First-principles data

KAg7Cd16Ga8S32 in Cm, no spin
functional: r2SCANh
theoretical energy band gap: 2.3 eV